## LiVOsSi (lithium vanadium osmium silicide) [F-43m]
SCAN results
mean atomic volume: 12 A^3/atom

## RbCoSe2 (rubidium cobalt selenide) [I-4m2]
HISS results
remark: without LO-TO splitting
highest Γ-point phonon frequency: 276 cm⁻¹

## intermetallic Zr2RuIn [P4/mmm], same cell size and shape as Zr2FeIn
HSE06 hybrid DFT results
remark: doubtful: it relaxed to a cell whose proportions differ from the given one's by over 8%
near-Fermi-level density of states (DOS, window half-width ≈ 0.2 eV): 0.839 states/eV per atom
mean Fermi velocity ⟨vF⟩: 3.261 10⁵ m/s

## intermetallic AgPt5 [P4/mmm], same cell size and shape as AgAl5
optB88-vdW results
near-Fermi-level density of states (DOS, window half-width ≈ 0.2 eV): 1.532 states/eV per atom

## intermetallic Ti6NbV2Zn3 [Cmmm]
optB88-vdW results
mean atomic volume: 16 A^3/atom

## hafnium nitride iodide [P4/nmm]
r²SCAN+D3(BJ) results
calculated bandgap energy: 2.3 eV

## RbCrTe2 (rubidium chromium telluride) [R3m]
optB86b-vdW+U results
net magnetic moment μ: 0.8 μ_B/atom

## intermetallic Ti5Ni3 [P4/mmm]
r2SCAN meta-GGA results
remark: without LO-TO splitting
highest Γ-point phonon frequency: 306 cm⁻¹